Calculated properties

Task: estimate the binary-encounter-Bethe (BEB) theory on G0W0 levels//ωB97X-D3(BJ) result for gaseous Zn(OtBu) (name: (tert-butoxo)zinc) (remark: this method missed its lab check).
Answer: maximum total ionisation cross section by electron impact 16.7 Å²

Task: estimate the transition-state theory on r2SCAN+rVV10 result for the reaction Si-O + H2 → Si-H + H-O of one molecule with one Si-O bond in a-MgSiO3 (at one 1.62 Å bond picked for a low product, with the attacked Si bonded to 4 O, and the leaving O to 1 Si and 2 Mg at angles of 91° and 170° to the bond) (remark: not checked against measurements; a learned potential made the glass; other bonds change too; the search is unsure in glasses with a metal; includes the molecule's move from another atom, where it may react more easily; no tunnelling or back reaction).
Answer: base-10 logarithm of the unimolecular rate constant in s⁻¹ for reaction of the pre-reactive complex at 400 °C -1.5 and base-10 logarithm of the unimolecular rate constant in s⁻¹ for reaction of the pre-reactive complex at 900 °C 4.6

Task: estimate the optB88-vdW//rev-vdW-DF2 result for Mo(PF3)6 on NH/Mo(110) at a precoverage of 6.8 NH/nm² (1.75 nm² cell) (remark: the same calculation in rev-vdW-DF2 missed its lab check on clean surfaces).
Answer: E_ads (negative if bound) -0.75 eV and coverage-induced change in adsorption energy from the clean surface (positive if weaker) -0.10 eV

Task: estimate the RPBE//rev-vdW-DF2 result for scission of surface-bound RuH(PF3)3 into surface-bound RuH(PF3)2 and PF3 on the Al/Ru termination of RuAl(110) (remark: an earlier saddle may be higher).
Answer: activation barrier relative to the adsorbed reactant 0.26 eV

Task: estimate the HISS result for an O vacancy near the interface of HfO2/SiO2 on Si(001) (model 2) (2.0 Å into the amorphous HfO2 from interface 3, the second interface of SiO2 with HfO2, at a site bonded to 3 Hf) (remark: one site in one model; one charge is only metastable; the defect moves or rebonds away from this site; a nearby site is lower; a lower state of another sort isn't counted; a lower structure may be missing; the same calculation in HSE06 missed its lab check).
Answer: thermodynamic transition level ε(+2/+1) relative to the Si valence band maximum 3.18 eV

Task: estimate the scalar-relativistic r2SCAN result for an isolated Ta⁰–Pb⁰ atom pair (lowest electronic state found).
Answer: energy of the next electron configuration found above the lowest at 2 Å separation 0.24 eV, energy of the next electron configuration found above the lowest at 2.2 Å separation 0.21 eV and energy of the next electron configuration found above the lowest at 2.4 Å separation 0.06 eV

Q: What does RPBE//rev-vdW-DF2 give for the reaction Zr(CH3O)(MeCp)2* → Zr(MeCp)2* + CH3O* on Al-terminated D023-ZrAl3(110) (remark: the barrier may be far too high, as the path may not begin at the reactant's lowest pose)?
A: The activation barrier relative to the adsorbed reactant is 1.55 eV.

Q: What does r2SCAN ΔSCF on r2SCAN+rVV10 geometries give for an N atom (bonded to 2 C and Ta; one of 3 alike) of intact adsorbed Ta(NMe2)5 on clean monoclinic HfO2(-111) slab (coverage 0.76 per nm²) (remark: its lab check passed, but had no case like this; partly dissociated, with a bond stretched by over 18%)?
A: The N 1s binding energy (referenced to the vacuum level of the adsorbate-free surface, calibrated to one measured line) is 403.29 eV.